Calculated properties

At the rVV10 level, C<sub>5</sub>H<sub>6</sub>N<sub>4</sub>O (space group P2<sub>1</sub>, #4) (remark: doubtful: the cell isn't fully relaxed) shows an electron effective mass m* of 4.36 mₑ.
At the HLE16 level, TeAsI (space group P2<sub>1</sub>/m, #11) (-1.2% (100) biaxial strain) shows an electron effective mass m* of 0.47 mₑ.